Calculated properties

Task: estimate the hybrid DFT (HSE06) result for neutral V$_\text{F}$ (next to 2 Cu) in HgCuF$_5$ in P$\bar{1}$ (supercell of 28 atoms).
Answer: calculated gap between filled and empty levels 0.935 eV, net spin moment of the cell 1 μB and largest spin moment on one atom 1.191 μB

Q: What does BLYP give for MnHfSb2 in P-3m1?
A: The density of states within about 0.2 eV of the Fermi level is 0.658 states/eV per atom, the mean Fermi velocity is 3.815 10⁵ m/s, the spin polarisation near the Fermi level is 1.71 % and the largest spin moment on one atom is 3.281 μB.

Q: What does r2SCAN+D3(BJ) give for Hf substituting for Nb in 2H-NbSe2 in P63/mmc (1 in 8) (remark: doubtful: the cells may differ in a second way, such as a distortion that only some of them made, so their differences needn't come from the stated change)?
A: The density of states within about 0.4 eV of the Fermi level is 0.594 states/eV per atom.

Q: What does DFT (r2SCAN) give for a neutral Pt vacancy (next to 12 Pt) in Pt4Ag in R-3m (35-atom cell)?
A: The density of states within about 0.4 eV of the Fermi level is 1.066 states/eV per atom.

Q: What does HSE12s+SOC give for a (110)-oriented InNbZr$_2$ surface in P4/mmm (12.4 Å slab) (remark: doubtful: it includes the strain energy of another functional's geometry)?
A: The surface energy is 1.79 J/m2.

Task: estimate the DFT (r2SCAN) result for ordered Mg$_{0.25}$Zn$_{0.75}$S$_{0.25}$Te$_{0.75}$ in Amm2.
Answer: shear modulus (Hill average) 21.56 GPa, Young's modulus (Hill average) 56.43 GPa, Poisson's ratio (Hill average) 0.309, longitudinal speed of sound in a polycrystal 4.013 km/s, transverse speed of sound in a polycrystal 2.111 km/s and elastic Debye temperature 233.5 K

Task: estimate the r2SCAN+D3(BJ) result for ordered InGaSe$_{2.5}$Te$_{0.5}$ in Cm.
Answer: lattice constant a 19.77 Å, lattice constant b 3.973 Å, lattice constant c 6.884 Å, density 5.518 g/cm³, mean distance to the nearest neighbour 2.499 Å and β of the conventional cell 97.11 °

Q: What does vdW-DF-cx give for Ge$_\text{Ga}$ (site 2 of 7) in ordered In$_{0.125}$Ga$_{0.875}$As in Pm (1 of 14 replaced)?
A: The calculated gap between filled and empty levels is 0.000 eV.